Calculated properties

crystal  system  theory  remark  result
H2 on clean AlN(10-10)  molecular adsorption, coverage 1.08 nm⁻²  RPBE-D3//r²SCAN+rVV10  not checked against measurements; at best metastable, as a reacted form is lower in r2SCAN+rVV10  adsorption energy (negative if bound) -0.23 eV
amorphous oxide of Ga and Zn in the atomic ratio 2:1  O atom (bonded to 2 Ga and 1 Zn; 3.89 Å from the defect) at interstitial H (charge +1; as a hydroxyl; nearest metals Ga at 2.2 Å, Ga at 2.3 Å, Ga at 2.6 Å, Ga at 2.8 Å and Ga at 3.4 Å)  HSE06 on r²SCAN geometries  such values missed their lab check; a learned potential made the glass  quadrupole coupling C_Q of ¹⁷O 4.53 MHz
a regular Ge-Ge bond near the interface of GeO2 on Ge(001)  1.1 Å into the Ge from interface 1, total charge 0, reaction: among the atoms of Ge-Ge + NH3, a step that breaks Ge-Ge, Ge-Ge, Ge-N and N-H and forms Ge-H, Ge-N and Ge-H  RPBE  one path at one site in one model; not checked against measurements  reaction energy (final less initial state) 2.55 eV
fluorinated wurtzite ZnO(10-10), with 11.9 F per nm²  surface O atom (bonded to 2 Zn, and to Mo of the adsorbate; 1.7 Å below the adsorbate-free surface's top heavy atom) beside reacted MoO2Cl2 (split into ClMoO2 (on F, O and Zn) and Cl (on Zn)), surface coverage 0.75 nm⁻²  r²SCAN on r²SCAN+rVV10 geometries  the surface is metastable, as it has a lower form; other products may be lower  Bader charge of O (ground state) -1.16 e; Bader charge of O (with the core hole, counting its charge) -0.75 e